First-principles data

According to PBE0-D3(BJ)/SMD//B3LYP-D4, HF-induced splitting of GeH(SiH₃)(OH)-SiH₃ (SiGe model cluster) at its Ge–Si bond with H₃O⁺ as co-reactant under aqueous conditions (explicit solvation by 3 extra waters, 1 molar etchant in preassociated form, direct channel, not via an adduct) (remark: this method missed its lab check; ωB97M-V's barriers for Ge and SiGe are far above those from measured etch rates) has a maximum Gibbs energy rise from the reactants or any minimum to a later transition state at 25 °C of 153.8 kJ/mol and a decadic logarithm of the Eyring–Polanyi rate per bond in s⁻¹ at 25 °C with the pre-formed etchant complex at 1 mol dm⁻³ of -14.1.
According to ωB97M-V/SMD//B3LYP-D4, the aqueous cleavage of the Sc-O bond of ScCl2(H2O)-OSc(OH)2(H2O) (a cluster model of Sc2O3) by HF with H3O⁺ (3 further explicit waters, etchant at 1 mol/L, its parts already together, an alternative to the lowest path found, a path on which the metal first binds the new group) (remark: this method missed its lab check; the metal has fewer neighbors than in many solids, so may react far more easily than its film; the metal may hold too few waters; ωB97M-V's barriers on metals are below measured ones; forms with a further bridge, which can be much lower, were left out) has a maximum Gibbs energy rise from the reactants or any minimum to a later transition state at 25 °C of 57.8 kJ/mol.
According to r²SCAN-D4/SMD//B3LYP-D4, water-induced Ge–O bond scission in the SiGe-oxide model cluster Ge(OH)₃-OSiH₃ in aqueous media (no extra explicit waters, [etchant] = 1 mol/L, direct path with no adduct formed) (remark: this method missed its lab check) has a maximum Gibbs energy rise from the reactants or any minimum to a later transition state at 25 °C of 93.0 kJ/mol and a log10 of the reaction rate per bond in 1/s from the Eyring equation for pure water at 25 °C of -3.5.
According to LC-ωPBE-D3(BJ)/SMD//B3LYP-D4, the aqueous cleavage of the Si-O bond of Si(OH)-O at a corner of the cage Si4O6, whose other corners bear H (a cluster model of SiO2) by water (helped by H3PO4) (3 additional explicit waters, etchant concentration 1 mol/L, associative mechanism, alternative to the lowest-energy path located) (remark: this method missed its lab check) has a maximum Gibbs energy rise from the reactants or any minimum to a later transition state at 25 °C of 68.3 kJ/mol.
According to ωB97M-V/C-PCM//B3LYP-D4, the wet-etch reaction in which aqueous F⁻ breaks the Si-Si bond of silicon modeled as a Si(SiH₃)(OH)₂-SiH₃ cluster (1 further explicit water, etchant at 1 mol/L, associative path) (remark: this method missed its lab check; with so few waters the barrier may be far off) has a maximum Gibbs energy rise from the reactants or any minimum to a later transition state at 25 °C of 18.4 kJ/mol and a per-bond log10 TST rate (rate in s⁻¹) for 1 M etchant at T = 25 °C of 9.6.
According to PBE0-D3(BJ)/SMD//B3LYP-D4, HF₂⁻-induced Si–N bond scission at the SiF₂-NH unit of the silicon nitride model ring SiF₂NH(SiH₂NH)₃ in water (plus 3 explicit H2O, etchant conc. 1 M, proceeding associatively) (remark: this method missed its lab check; ωB97M-V's Si-N barriers are far below those from measured etch rates) has a maximum Gibbs energy rise from the reactants or any minimum to a later transition state at 25 °C of 38.4 kJ/mol and a per-bond log10 TST rate (rate in s⁻¹) for 1 M etchant at T = 25 °C of 6.1.
According to ωB97M-V/C-PCM//B3LYP-D4, aqueous Ti–N bond scission via acid hydrolysis with H₃O⁺ in a TiF₃-NHTi(OH)₃ cluster representing the oxidized surface of titanium nitride (1 M etchant, +3 explicit H2O, hydrolytic cleavage) (remark: this method missed its lab check; the metal has fewer neighbors than in many solids, so may react far more easily than its film; the metal may hold too few waters; ωB97M-V's barriers on metals are below measured ones; forms with a further bridge, which can be much lower, were left out) has a maximum Gibbs energy rise from the reactants or any minimum to a later transition state at 25 °C of 41.2 kJ/mol and a per-bond log10 TST rate (rate in s⁻¹) for 1 M etchant at T = 25 °C of 5.6.
According to PBE0-D3(BJ)/SMD//B3LYP-D4, the aqueous cleavage of the Si-N bond of Si(OSi(OH)3)(OH)2-NHSiH3 (a cluster model of nitride with silica on it) by two HF (3 extra explicit H2O, [preassociated etchant] = 1 M, associative mechanism) (remark: this method missed its lab check; ωB97M-V's Si-N barriers are far below those from measured etch rates) has a maximum Gibbs energy rise from the reactants or any minimum to a later transition state at 25 °C of 32.7 kJ/mol and a decadic logarithm of the Eyring–Polanyi rate per bond in s⁻¹ at 25 °C with the pre-formed etchant complex at 1 mol dm⁻³ of 7.1.
At the ωB97M-V/C-PCM//B3LYP-D4 level, the wet-etch step in which aqueous OH⁻ breaks the Al-As bond of the AlAs cluster model AlCl₂(H₂O)-AsH₂ (1 M etchant, +3 explicit H2O, hydrolytic cleavage) (remark: this method missed its lab check; the metal has fewer neighbors than in many solids, so may react far more easily than its film; the metal may hold too few waters; ωB97M-V's barriers on metals are below measured ones) shows a maximum Gibbs energy rise from the reactants or any minimum to a later transition state at 25 °C of 29.1 kJ/mol and a per-bond log10 TST rate (rate in s⁻¹) for 1 M etchant at T = 25 °C of 7.7.
According to ωB97M-V/SMD//B3LYP-D4, the wet-etch step in which H₃PO₄ in water breaks the Si-O bond of the SiO₂ cluster model Si(OH)₃-OSi(OSiH₃)₃ (plus 3 explicit H2O, etchant conc. 1 M, proceeding associatively) (remark: this method missed its lab check) has a maximum Gibbs energy rise from the reactants or any minimum to a later transition state at 25 °C of 64.2 kJ/mol, a per-bond log10 TST rate (rate in s⁻¹) for 1 M etchant at T = 25 °C of 1.6 and a log10 of the dilute-limit bimolecular TST rate constant per bond in M⁻¹ s⁻¹ at 25 °C of 1.6.
According to ωB97M-V/C-PCM//B3LYP-D4, the aqueous cleavage of the Si-Si bond of Si(NH₂)₃-SiH₃ (a cluster model of silicon-rich nitride) by HF₂⁻ (plus 3 explicit H2O, etchant conc. 1 M, proceeding associatively) (remark: this method missed its lab check; probably overstates the barrier, as another protonated group would leave first; a lower path may exist) has a maximum Gibbs energy rise from the reactants or any minimum to a later transition state at 25 °C of 64.0 kJ/mol and a per-bond log10 TST rate (rate in s⁻¹) for 1 M etchant at T = 25 °C of 1.6.
At the ωB97M-V/C-PCM//B3LYP-D4 level, the reaction of H₃PO₄ and H₃O⁺ with Si(OH)₂-O in the Si(OH)₂O(SiH₂O)₃ ring (cluster model of SiO₂) in aqueous solution, breaking the Si-O bond (3 extra explicit H2O, [preassociated etchant] = 1 M, associative mechanism) (remark: this method missed its lab check) shows a maximum Gibbs energy rise from the reactants or any minimum to a later transition state at 25 °C of 75.7 kJ/mol and a decadic logarithm of the Eyring–Polanyi rate per bond in s⁻¹ at 25 °C with the pre-formed etchant complex at 1 mol dm⁻³ of -0.5.
According to DLPNO-CCSD(T)/CBS//B3LYP-D4 plus ωB97M-V/SMD solvation, B–N bond cleavage in B(NH₂)(OH)–NHB(NH₂)₂ (cluster model of BN) by aqueous HF (plus 3 explicit H2O, etchant conc. 1 M, proceeding associatively) (remark: this method missed its lab check; probably overstates the barrier, as another protonated group would leave first) has a maximum Gibbs energy rise from the reactants or any minimum to a later transition state at 25 °C of 41.6 kJ/mol and a per-bond log10 TST rate (rate in s⁻¹) for 1 M etchant at T = 25 °C of 5.5.
According to r²SCAN-D4/SMD//B3LYP-D4, the aqueous cleavage of the Sc-N bond of ScF2(H2O)-NHSc(OH)2(H2O) (a cluster model of ScN) by HF2⁻ (3 further explicit waters, etchant at 1 mol/L, a path on which the metal first binds the new group) (remark: this method missed its lab check; the metal has fewer neighbors than in many solids, so may react far more easily than its film; the metal may hold too few waters; ωB97M-V's barriers on metals are below measured ones; forms with a further bridge, which can be much lower, were left out) has a maximum Gibbs energy rise from the reactants or any minimum to a later transition state at 25 °C of 33.2 kJ/mol and a per-bond log10 TST rate (rate in s⁻¹) for 1 M etchant at T = 25 °C of 7.0.
At the PBE0-D3(BJ)/SMD//B3LYP-D4 level, the aqueous cleavage of the Si-Cl bond of Si(SiH3)3-Cl (a cluster model of silicon after a halogen's etch) by HF (3 further explicit waters, etchant at 1 mol/L, associative path) (remark: this method missed its lab check; a lower path may exist) shows a maximum Gibbs energy rise from the reactants or any minimum to a later transition state at 25 °C of 32.6 kJ/mol and a per-bond log10 TST rate (rate in s⁻¹) for 1 M etchant at T = 25 °C of 7.1.
According to PBE0-D3(BJ)/SMD//B3LYP-D4, the aqueous cleavage of the Si-Cl bond of Si(SiH3)3-Cl (a cluster model of silicon after a halogen's etch) by water (2 further explicit waters, in pure water, associative path) (remark: this method missed its lab check) has a maximum Gibbs energy rise from the reactants or any minimum to a later transition state at 25 °C of 31.5 kJ/mol and a log10 of the reaction rate per bond in 1/s from the Eyring equation for pure water at 25 °C of 7.3.